Formula	Symmetry	System	measured	Theory	Remark	Defect formation enthalpy ΔHf [eV]
tetragonal hafnium titanium nitride HfTiN2	P4/mmm	neutral nitrogen monovacancy (VN) (next to 2 Hf and 4 Ti), 32-atom cell, from the pure elements	-	BLYP	doubtful: it includes the strain energy of another functional's geometry	3.2
cubic Cu	Fm-3m	neutral single vacancy (VCu), 27-atom cell, from the pure elements	Cu (fcc, Fm-3m): vacancy formation energy 1.28 eV	PET-OMAD-S (machine-learned potential)	-	1.2
monoclinic O8SiSn3	C2/m	neutral oxygen monovacancy (VO) (next to 1 Si), 36-atom cell, from the pure elements	-	MACE-MPA-0 (machine-learned potential)	-	4.2
trigonal As2Ga3P	P3m1	neutral phosphorus-on-arsenic antisite defect (PAs) (site 1 of 2), under -0.75% of biaxial strain in the (0001) plane ({111} on the underlying cubic axes), 24-atom cell, from the pure elements	-	vdW-DF2	doubtful: it includes the strain energy of another functional's geometry	-0.4
InN	F-43m	neutral In interstitial, 32-atom cell, In-rich	-	PET-OMat-S (machine-learned potential)	-	5.9
CsBrF4	Immm	neutral Cs vacancy, 24-atom cell, from the pure elements	-	PBE	doubtful: it includes the strain energy of another functional's geometry	5.5
tetragonal titanium chromium nitride Ti3CrN4	P4/mmm	neutral chromium-on-titanium antisite defect (CrTi) (site 2 of 2), 32-atom cell, from the pure elements	-	r²SCAN	-	2.4
MgHgS2	R3m	neutral Mg vacancy, 28-atom cell, from the pure elements	-	MACE-MPA-0+D3(BJ) (machine-learned potential)	-	4.8
trigonal tantalum niobium nitride TaNbN	P31m	neutral tantalum monovacancy (VTa), 27-atom cell, from the pure elements	-	TPSS	doubtful: it includes the strain energy of another functional's geometry	3.2
Li4Mg2PbSn	R-3m	neutral Sn vacancy, 32-atom cell, from the pure elements	-	PBE	doubtful	2.0
monoclinic As2Te3	C2/m	neutral arsenic-on-tellurium antisite defect (AsTe) (site 3 of 3), 30-atom cell, Te-rich	-	LDA	doubtful: it includes the strain energy of another functional's geometry	0.8
MoWSe4	P-6m2	neutral H interstitial, 24-atom cell, from the pure elements	-	r²SCAN	doubtful: it includes the strain energy of another functional's geometry	1.3
W3MoS4Te4	Pm	neutral S vacancy (site 4 of 4), 24-atom cell, from the pure elements	-	LDA	doubtful: it includes the strain energy of another functional's geometry	2.7
Sn5Ge7	C2	neutral Ge vacancy (site 1 of 4), 24-atom cell, Sn-rich	-	r²SCAN	doubtful: the reference from which the result counts may be unsound	1.8
orthorhombic Pb3SSe2SnTe	Pmmm	neutral selenium monovacancy (VSe), 32-atom cell, from the pure elements	-	PBE	-	2.1
monoclinic GeN8Si5	Pm	neutral interstitial lithium atom (Li_i), 28-atom cell, from the pure elements	-	PET-OMat-S (machine-learned potential)	-	-0.2
rhombohedral As3Ga2In3P2	R3m	neutral gallium monovacancy (VGa) (next to 1 As and 3 P), 30-atom cell, from the pure elements	-	r2SCAN+D3(BJ)	doubtful: it includes the strain energy of another functional's geometry	3.6
PdAu	R-3m	neutral Au vacancy, 32-atom cell, Pd-rich	-	r²SCAN	doubtful	1.0
orthorhombic copper tantalum oxide CuTaO3	Cmcm	neutral copper monovacancy (VCu), 30-atom cell, from the pure elements	-	PBEsol	doubtful: it includes the strain energy of another functional's geometry	0.1
trigonal AlAsGa3N3	P3m1	neutral nitrogen-on-arsenic antisite defect (NAs), 32-atom cell, from the pure elements	-	WC	doubtful: it includes the strain energy of another functional's geometry	-1.7
hexagonal CsLiO4S	P63	neutral sulfur monovacancy (VS), 28-atom cell, from the pure elements	-	LDA	doubtful: it includes the strain energy of another functional's geometry	14.0
tetragonal Bi2O2Se	I4/mmm	neutral selenium monovacancy (VSe), 25-atom cell, from the pure elements	-	PET-OMat-S (machine-learned potential)	-	2.3
NbSe2	-	neutral Nb vacancy in a sheet, 36-atom cell, Se-rich	-	PBE	-	1.1
trigonal PtSSe	P3m1	neutral selenium monovacancy (VSe) (site 2 of 2), 24-atom cell, from the pure elements	-	SevenNet-0+D3(BJ) (machine-learned potential)	-	1.1